At the B3LYP-D4/C-PCM with no outer waters level, the [Ag(C₂H₄NO₂)₂]⁻ anion in water (distorted T-shaped, singlet, ligand bound by 2 amine N and 1 carboxyl O; ligand, in any protonation state: glycinate) shows a r(N–H) for the most positive H of 1.023 angstrom, a zero-point energy correction of 363.8 kJ/mol and a CN_Ag of 3.